First-principles data

Sr2TaNbN2O4 in I4 by RPA@r²SCAN => energy relative to the composition-weighted average of SrNbNO2 and SrTaNO2 in their I4cm forms 1.340 meV/atom